Computed values

With DFT-PBEsol, we obtain for a neutral missing Ge atom (v_Ge) (site 1 of 3) in monoclinic Ge3Si11 (space group Cm) (56-site supercell, μ_Ge at the Ge-rich limit) an E_f of 3.25 eV.

Calculations on In5GaAs6 (space group Cm) with HSE06+D3(BJ) yield a calculated band-gap energy of 0.20 eV.

Calculations on monoclinic Ga2Al3As5 (space group Cm) with PET-MAD-S 1.6 (machine-learned potential) yield a formation energy of -0.55 eV/atom.

With DFT-PBE, we obtain for the delafossite PdCoO2 (10-10) surface (4.1 Å slab) a DOS near EF (about ±0.2 eV) of 1.001 states/eV per atom.

Calculations on a (001)-oriented slab of barium chloride (≈9 Å thick, Cl → Br substitution at the outermost Cl sites) with DFT (LDA) yield an electron affinity of 2.12 eV.

Calculations on a (001)-oriented slab of niobium carbide (~9 Å thick) with DFT-PBE yield a DOS near EF (about ±0.2 eV) of 0.413 states/eV per atom.

Calculations on a neutral missing B atom (v_B) in AlB2-type zirconium diboride (space group P6/mmm) (supercell of 24 atoms) with SCAN yield a DOS near EF (about ±0.4 eV) of 0.254 states/eV per atom.

With DFT (LDA), we obtain for the monoclinic Zn5S3Se2 (100) surface (space group C2) (8.6 Å slab) a calculated Eg^dir of 1.413 eV.

Calculations on Ti-site Pb (Pb_Ti) (site 2 of 2) in orthorhombic HfTi3N4 (space group Cmmm) (x_Pb = 8.33%) with DFT (r2SCAN) yield an a-axis length of 6.153 Å, a lattice parameter b of 8.761 Å, a lattice parameter c of 3.134 Å, an average distance from the impurity site to the 6 nearest atoms of 2.339 Å and a relative change in volume per atom of 4.878 %.

Calculations on the 4H-germanium (0001) surface (hydrogen-terminated film, 6.7 Å thick) with DFT (LDA) yield an ionization energy of 4.17 eV.

With SevenNet-l3i5 (machine-learned potential), we obtain for monoclinic TlBiSSe (space group C2/m) a wavenumber of the lowest-lying optical phonon at the Brillouin zone centre (negative if imaginary) of 32.54 cm-1.

With DFT-PBE, we obtain for B-site Si (Si_B) in rhombohedral CaB2PtO6 (space group R-3) (x_Si = 25%) an a-axis length of 4.947 Å, a lattice parameter c of 16.10 Å, an average distance from the impurity site to the 3 nearest atoms of 1.626 Å and a relative change in volume per atom of 3.617 %.